DFT results

At the WC level, Nb3MoRu2 (No. 65) shows a density of states within about 0.2 eV of the Fermi level of 0.780 states/eV per atom.
According to DFT-PBEsol, Ti3AuZn2 (P4mm) has a density of states within about 0.2 eV of the Fermi level of 0.636 states/eV per atom, a shear modulus (Hill average) of 47.49 GPa, a Young's modulus (Hill average) of 127.6 GPa, an elastic constant C11 of 155.1 GPa, an elastic constant C12 of 129.5 GPa and an elastic constant C13 of 124.3 GPa.
At the DFT-r2SCAN level, V7Ge (No. 200) shows a density of states within about 0.2 eV of the Fermi level of 0.873 states/eV per atom.
According to optPBE-vdW, Cu2PbTe3 (No. 44) has a density of states within about 0.2 eV of the Fermi level of 0.676 states/eV per atom.
According to rSCAN, TiRuIrGa (No. 216) has a density of states within about 0.2 eV of the Fermi level of 0.081 states/eV per atom.
At the AM05 level, CoIn2 (No. 123) shows a density of states within about 0.2 eV of the Fermi level of 0.679 states/eV per atom and a mean Fermi velocity of 4.772 10⁵ m/s.
At the r2SCAN-L level, Zr2BiSb (No. 160) (-2.25% [0001] uniaxial strain) shows a density of states within about 0.2 eV of the Fermi level of 0.318 states/eV per atom and a mean Fermi velocity of 2.753 10⁵ m/s.
According to optB88-vdW, LaCuAs2 (R-3m) has a density of states within about 0.2 eV of the Fermi level of 0.493 states/eV per atom.